According to r2SCAN molecular dynamics, one impact of a neutral 50 eV Ar atom on fluorinated monoclinic HfO2 (-111) with 18.3 fluorine atoms per square nanometre, after 4.6 replacements per square nanometre of an O atom by 2 fluorine atoms (perpendicular impact on a slab at 0 K, lateral offsets of 0.85 Å from F lying 2.1 Å below the uppermost host atom and 1.61 Å from Hf lying 2.9 Å below it, depth negative above that atom) (remark: one trajectory, not a mean) has an E_kin,slab(t = 25.7 fs) of 5.29 eV, an E_kin,slab(t = 26.7 fs) of 7.69 eV, an E_kin,slab(t = 48.5 fs) of 17.83 eV, an E_kin,slab(t = 89 fs) of 19.33 eV, an E_kin,slab(t = 202.4 fs) of 18.69 eV and an E_kin,slab(t = 274.3 fs) of 15.32 eV.
At the r2SCAN molecular dynamics level, one impact of a neutral 75 eV Ar atom on Si(100)-(2×1) surface with all dimers doubly occupied by Cl (one per dimer atom) (0° incidence (along the normal), aimed 0.1 Å from the top Si atom, passing an Cl 1.9 Å above the top at 0.75 Å and an Si at the top at 0.10 Å, slab temperature 0 K, depths from the uppermost host atom, positive into the slab) (remark: one trajectory, not a mean) shows an E_kin,slab(t = 0.7 fs) of 0.00 eV, an E_kin,slab(t = 4.1 fs) of 0.00 eV, an E_kin,slab(t = 7.5 fs) of 0.01 eV, an E_kin,slab(t = 11 fs) of 0.22 eV, an E_kin,slab(t = 14.8 fs) of 4.36 eV and an E_kin,slab(t = 15.7 fs) of 7.45 eV.